Simulation summary

compound & system & theory & remark & result \\
\hline
V_Al near the interfaces of Si$_{3}$N$_{4}$ on polar-terminated Al$_{0.25}$Ga$_{0.75}$N & 3.9 Å into the Al$_{0.25}$Ga$_{0.75}$N from interface 2 (N-face (000-1) Al$_{0.25}$Ga$_{0.75}$N against Si$_{3}$N$_{4}$), site bonded to 4 N & HSE & one site in one model; this method missed its lab check & defect transition level above the valence band of Al$_{0.25}$Ga$_{0.75}$N for charge +1 → 0, without lattice relaxation after the transition 1.64 eV; Franck-Condon shift in the final state of the +1 → 0 charge transition 0.57 eV; defect transition level above the valence band of Al$_{0.25}$Ga$_{0.75}$N for charge 0 → +1, without lattice relaxation after the transition 0.54 eV; Franck-Condon shift in the final state of the 0 → +1 charge transition 0.53 eV; mass-weighted structural difference between the equilibrium geometries in charge states +1 and 0 1.8 amu^½ Å \\
interstitial O near the interface of SiO$_{2}$ on the polar faces of Al$_{0.25}$Ga$_{0.75}$N & 5.1 Å into the Al0.25Ga0.75N from interface 2, the N face, (000-1), of Al0.25Ga0.75N against SiO2, bonded to 2 Al + 2 Ga at charge +2, bonded to 3 Al at charge -2 & HSE & one site in one model; includes a wider rearrangement of the stack; the defect moves or rebonds away from this site; this method missed its lab check; includes rebonding & defect transition level above the valence band of Al$_{0.25}$Ga$_{0.75}$N for charge +1 → 0, without lattice relaxation after the transition 2.82 eV; Franck-Condon shift in the final state of the +1 → 0 charge transition 1.22 eV; mass-weighted structural difference between the equilibrium geometries in charge states +1 and 0 18.8 amu^½ Å \\